Simulation summary

[PBEsol on r2SCAN+rVV10 geometries] unsupported 6-cation-layer (001) slab cleaved from ferroelectric o-ZrO2 (Pca21), polar c axis, 1 × 2 in-plane cell, 2 OH⁻/H⁺ pairs (OH⁻ added to the positive face, H⁺ to the negative face), Ta_Zr and N_O co-doping at 1 and 1 per 53 Å² cell, dopants at the positive face in its outermost cation layer (remark: the same calculation in r2SCAN+rVV10 missed its lab check; includes a lasting rearrangement of the host): segregation energy from the film's middle (negative if favorable) = -1.080 eV per Ta